formula, symmetry, functional, calculated band gap [eV]
HfZrO4, Pc, PBE0@PBE, 6.75